Computed values

crystal	symmetry	method	volume [Å³ per atom]
Eu2OF2	P-3m1	r²SCAN	16.2
ScInO3	Ibca, no. 73	r²SCAN	12.5